Calculated properties

compound  space group  method  result
GdInBi  Cmcm  r2SCAN meta-GGA  density ρ 8.93 g/cm³; energy relative to competing phases 79 meV atom⁻¹; E_coh 3.56 eV/atom; electronic density of states at the Fermi level N(EF) 0.31 per eV per atom
perovskite SrBiO3  -  HSE06 hybrid DFT  computed bandgap energy 1.19 eV
Lu2HfO4Br2  I4/mmm  GGA-PBE  magnetic moment per atom 0.00 μ_B/atom
AlSbOF4  Cc  r2SCAN meta-GGA  bulk elastic modulus 40 GPa